formula  symmetry  method  result
SrSn₃O₄  P6̄2c, no. 190  DFT-PBEsol  C13 22.60 GPa; C33 130.5 GPa; C44 33.27 GPa; Poisson's ratio (Voigt–Reuss–Hill average) 0.290; aggregate compressional wave velocity V_P 3.531 km s⁻¹; shear sound speed (polycrystalline) 1.919 km s⁻¹
CsMgH2F  P4/mmm  DFT-PBEsol  C13 30.00 GPa; C33 92.82 GPa; C44 45.06 GPa; Poisson's ratio (Voigt–Reuss–Hill average) 0.197; aggregate compressional wave velocity V_P 4.702 km s⁻¹; shear sound speed (polycrystalline) 2.890 km s⁻¹
HfZrAu₂  P4mm, no. 99  DFT-HSE06  C13 112.8 GPa; C33 212.1 GPa; C44 85.58 GPa; Poisson's ratio (Voigt–Reuss–Hill average) 0.295; aggregate compressional wave velocity V_P 4.094 km s⁻¹; shear sound speed (polycrystalline) 2.206 km s⁻¹
Sc₂VAlN  P4/mmm, no. 123  DFT-PBEsol  C13 80.45 GPa; C33 327.9 GPa; C44 94.57 GPa; largest single-site spin moment (m_max) 0.632 μ_B; isotropically averaged Drude plasma energy 2.925 eV; basal-plane Drude plasma energy ħω_p 2.751 eV
CsKHgO₂  I4mm, no. 107  DFT-PBEsol  C13 26.81 GPa; C33 61.46 GPa; C44 7.74 GPa; Poisson's ratio (Voigt–Reuss–Hill average) 0.339; aggregate compressional wave velocity V_P 2.687 km s⁻¹; shear sound speed (polycrystalline) 1.327 km s⁻¹
Ir₂NiGa  P4/mmm, no. 123  DFT-PBEsol  C13 243.8 GPa; C33 351.0 GPa; C44 176.0 GPa; Poisson's ratio (Voigt–Reuss–Hill average) 0.349; aggregate compressional wave velocity V_P 4.938 km s⁻¹; shear sound speed (polycrystalline) 2.379 km s⁻¹
Cs₃RbTe₂  P4̄m2, no. 115  DFT (LDA)  C13 10.45 GPa; C33 20.19 GPa; C44 3.92 GPa; Poisson's ratio (Voigt–Reuss–Hill average) 0.358; aggregate compressional wave velocity V_P 2.229 km s⁻¹; shear sound speed (polycrystalline) 1.047 km s⁻¹
PtCu₂Al  P4/mmm, no. 123  DFT-PBEsol  C13 147.8 GPa; C33 237.8 GPa; C44 87.35 GPa; Poisson's ratio (Voigt–Reuss–Hill average) 0.341; aggregate compressional wave velocity V_P 4.919 km s⁻¹; shear sound speed (polycrystalline) 2.417 km s⁻¹
Mg2SnGeAs4  I-4  DFT-PBEsol  C13 44.68 GPa; C33 67.99 GPa; C44 32.89 GPa; Poisson's ratio (Voigt–Reuss–Hill average) 0.312; aggregate compressional wave velocity V_P 4.432 km s⁻¹; shear sound speed (polycrystalline) 2.315 km s⁻¹
HfSiS₄  I4₁/amd, no. 141  DFT-PBEsol  C13 63.13 GPa; C33 240.4 GPa; C44 49.60 GPa; Poisson's ratio (Voigt–Reuss–Hill average) 0.291; aggregate compressional wave velocity V_P 5.834 km s⁻¹; shear sound speed (polycrystalline) 3.166 km s⁻¹
RbLi₂ScAs₂  P3̄m1, no. 164  SG4  C13 18.34 GPa; C33 49.96 GPa; C44 17.82 GPa; Poisson's ratio (Voigt–Reuss–Hill average) 0.222; aggregate compressional wave velocity V_P 4.273 km s⁻¹; shear sound speed (polycrystalline) 2.554 km s⁻¹
BaMgAg  P6̄m2, no. 187  DFT-PBEsol  C13 20.23 GPa; C33 25.93 GPa; C44 12.20 GPa; isotropically averaged Drude plasma energy 4.230 eV; basal-plane Drude plasma energy ħω_p 4.633 eV; bare c-axis plasma frequency ω_p,c 3.279 eV
LiBaSH  P4/nmm, no. 129  DFT (LDA)  C13 -0.26 GPa; C33 76.92 GPa; C44 5.69 GPa; Poisson's ratio (Voigt–Reuss–Hill average) 0.293
Cd₃Zn₂SeTe₄  R3m, no. 160  DFT-PBEsol  C13 30.57 GPa; C33 80.88 GPa; C44 15.28 GPa; Poisson's ratio (Voigt–Reuss–Hill average) 0.331; aggregate compressional wave velocity V_P 3.466 km s⁻¹; shear sound speed (polycrystalline) 1.740 km s⁻¹
Cd₂AlBiO₆  R3, no. 146  DFT-PBEsol  C13 95.60 GPa; C33 180.4 GPa; C44 67.73 GPa; Poisson's ratio (Voigt–Reuss–Hill average) 0.298; aggregate compressional wave velocity V_P 5.582 km s⁻¹; shear sound speed (polycrystalline) 2.994 km s⁻¹
Zn₅Se₄Te  R3m, no. 160  DFT-PBEsol  C13 36.21 GPa; C33 112.3 GPa; C44 23.91 GPa; Poisson's ratio (Voigt–Reuss–Hill average) 0.304; aggregate compressional wave velocity V_P 4.236 km s⁻¹; shear sound speed (polycrystalline) 2.249 km s⁻¹
MgLaCuP₂  P3m1, no. 156  DFT (LDA)  C13 58.52 GPa; C33 142.3 GPa; C44 42.14 GPa; Poisson's ratio (Voigt–Reuss–Hill average) 0.275; aggregate compressional wave velocity V_P 5.540 km s⁻¹; shear sound speed (polycrystalline) 3.087 km s⁻¹
Ta₂MoRh  P4/mmm, no. 123  DFT-HSE06  C13 162.6 GPa; C33 426.6 GPa; C44 82.75 GPa; Poisson's ratio (Voigt–Reuss–Hill average) 0.342; aggregate compressional wave velocity V_P 5.086 km s⁻¹; shear sound speed (polycrystalline) 2.495 km s⁻¹
LaCo₂SiAs  I4mm, no. 107  DFT-PBEsol  C13 96.84 GPa; C33 162.6 GPa; C44 97.12 GPa; largest single-site spin moment (m_max) 0.614 μ_B; Poisson's ratio (Voigt–Reuss–Hill average) 0.258; aggregate compressional wave velocity V_P 5.495 km s⁻¹
Y₅Co₄Cu  P4/mmm, no. 123  DFT-PBEsol  C13 59.01 GPa; C33 164.2 GPa; C44 36.90 GPa; largest single-site spin moment (m_max) 0.586 μ_B; Poisson's ratio (Voigt–Reuss–Hill average) 0.297; aggregate compressional wave velocity V_P 4.668 km s⁻¹
SrBaBr2  R-3m  DFT-HSE06  C13 13.35 GPa; C33 24.63 GPa; C44 4.15 GPa; Poisson's ratio (Voigt–Reuss–Hill average) 0.357; aggregate compressional wave velocity V_P 2.614 km s⁻¹; shear sound speed (polycrystalline) 1.234 km s⁻¹
RbBeSb  P6̄m2, no. 187  AM05  C13 5.41 GPa; C33 48.62 GPa; C44 13.00 GPa; Poisson's ratio (Voigt–Reuss–Hill average) 0.207; aggregate compressional wave velocity V_P 3.850 km s⁻¹; shear sound speed (polycrystalline) 2.340 km s⁻¹
NiPtBi₂  P3̄m1, no. 164  DFT-PBEsol  C13 87.93 GPa; C33 186.4 GPa; C44 44.71 GPa; Poisson's ratio (Voigt–Reuss–Hill average) 0.352; aggregate compressional wave velocity V_P 3.483 km s⁻¹; shear sound speed (polycrystalline) 1.666 km s⁻¹
NaAgIn₂S₄  I4̄, no. 82  DFT-PBEsol  C13 43.46 GPa; C33 51.97 GPa; C44 17.80 GPa; Poisson's ratio (Voigt–Reuss–Hill average) 0.383; aggregate compressional wave velocity V_P 3.986 km s⁻¹; shear sound speed (polycrystalline) 1.734 km s⁻¹